Simulation summary

[ωB97M-V/SMD//B3LYP-D4] breaking of the Si-O bond in a cluster model of SiO₂, SiF₃-OSiF₃, on reaction with HF₂⁻ in the aqueous phase, associative attack at 1 molar etchant, with 3 more water molecules included explicitly (remark: this method missed its lab check): ΔEel (separated reactants → INT1 adduct) = -109.7 kJ mol⁻¹, ΔEel of the second saddle point vs. separated reactants, Si-F forms and H transfer = -104.0 kJ mol⁻¹, E_elec of the Si–O cleavage/H-transfer transition state TS3 relative to the sum of the isolated reactant energies = -115.8 kJ mol⁻¹